- Nb4Sn3 (I4/mmm), neutral Sn-on-Nb antisite (14-fold site), 35-atom cell, Nb-rich: r2SCAN meta-GGA E_f 2.28 eV
- tetragonal In4CuIr (P4/mmm, No. 123), neutral iridium vacancy (V_Ir), 24-atom cell, from the pure elements: HSE06 hybrid DFT (remark: doubtful: it includes the strain energy of another functional's geometry) E_f 1.15 eV
- tetragonal AlNi4La2P3 (P-4m2, No. 115), neutral phosphorus vacancy (V_P) (4-fold site), 30-atom cell, from the pure elements: mBEEF (remark: doubtful: it includes the strain energy of another functional's geometry) E_f 3.31 eV
- tetragonal Ru4VNb3 (P4/mmm, No. 123), neutral niobium vacancy (Vac_Nb) (12-fold site), 32-atom cell, from the pure elements: r2SCAN meta-GGA E_f 1.98 eV
- monoclinic Zr4N3 (C2/m, No. 12), neutral nitrogen vacancy (V_N) (site 2 of 2), 42-atom cell, Zr-rich: SOGGA11 (remark: doubtful: it includes the strain energy of another functional's geometry) E_f 0.03 eV
- tetragonal Pd2Ca4N (I4/mmm, No. 139), neutral nitrogen interstitial (N_i), 35-atom cell, from the pure elements: r2SCAN meta-GGA E_f -0.28 eV
- Hf2Zr2NbS10 (P-3m1), neutral Nb interstitial, 45-atom cell, from the pure elements: r²SCAN+D3(BJ) E_f 0.25 eV
- AuCu3Sn4 (P-3m1), neutral Cu vacancy (site 3 of 4), 48-atom cell, from the pure elements: SevenNet-0 (machine-learned potential) E_f 0.24 eV
- tetragonal AuLa2LiO2Te2 (P-4m2, No. 115), neutral lanthanum-on-gold antisite defect (La_Au), 32-atom cell, from the pure elements: r2SCAN meta-GGA E_f -0.72 eV
- trigonal Ta2ScSr3O9 (P-3m1, No. 164), neutral scandium-on-strontium antisite defect (Sc_Sr) (site 2 of 2), 30-atom cell, from the pure elements: r²SCAN+SOC (remark: doubtful: it includes the strain energy of another functional's geometry) E_f 2.49 eV
- HfTi5AlC3 (R3m), neutral Ti-on-Al antisite, 40-atom cell, from the pure elements: SOGGA11 (remark: doubtful: it includes the strain energy of another functional's geometry) E_f 1.39 eV
- TiPd4 (I4/m), neutral Ti-on-Pd antisite, 30-atom cell, Pd-rich: r2SCAN meta-GGA E_f 1.44 eV
- rhombohedral ordered Mg0.5Zn0.5In2O4 (R3m, No. 160), neutral oxygen vacancy (V_O) (next to 2 In, 1 Mg and 1 Zn), 28-atom cell, from the pure elements: SevenNet-0 (machine-learned potential) E_f 4.08 eV
- YPt5As (P4/mmm), neutral Pt vacancy (10-fold site), 28-atom cell, from the pure elements: r2SCAN meta-GGA E_f 1.18 eV
- rhombohedral ordered LiMg0.5Zn0.5N (R3m, No. 160), neutral lithium vacancy (V_Li) (site 1 of 2), 24-atom cell, from the pure elements: rMS-RPBEl E_f 1.84 eV
- hexagonal SnPdSc (P-62c, No. 190), neutral tin vacancy (V_Sn), 36-atom cell, from the pure elements: HSE06 hybrid DFT (remark: doubtful: it includes the strain energy of another functional's geometry) E_f 2.65 eV